Simulation summary

Crystal	Space group	System	Functional	Remark	Electron affinity [eV]
HgCdTe2	P21/c, #14	2D slab, 3 layers	rVV10	-	4.69
Zn2Hg2S3Se (010) surface	Cm, #8	8.0 Å film	HSE06	-	4.07
Y4N2S2Se (010) surface	C2/m, #12	3.8 Å film	HISS	-	2.95
GaCdCuS3 (010) surface	Cm, #8	3.8 Å film	HSE06	-	3.24
CsBr2	I4/mmm	(110) surface, 6.9 Å film	r2SCAN	-	3.50
AlGa3As3Sb (11-20) surface	R3m, #160	10.2 Å film	mBEEF	-	4.29
CsMnVCl6	P312	(11-20) surface, 9.5 Å film	HSE06	-	4.97
ZrSrPI (11-20) surface	R3m, #160	4.0 Å film	r2SCAN	-	2.49
NaC	Immm	(010) surface, 16.2 Å film	PBEsol	-	2.22
ZnCd2Mg2S5 (010) surface	Cm, #8	8.0 Å film	vdW-DF3-opt2	-	4.09
ZnHgS2 (010) surface	Pmc21, #26	13.8 Å film	r2SCAN	-	4.55
In2Ga4Te5Se	Cm	sheet, 2 layers	HSE06+D3(BJ)	doubtful	3.43
SrO3 (010) surface	Aea2, #41	12.9 Å film	r2SCAN	-	1.84
VAl2O5 (001) surface	Cmcm, #63	9.6 Å film	HSE06	-	3.94
SmKF4 (001) surface	Pnma, #62	7.7 Å film	r2SCAN+SOC	-	4.07
PdSe6I2	P-1	sheet, 4 layers	r2SCAN+D3(BJ)	-	4.80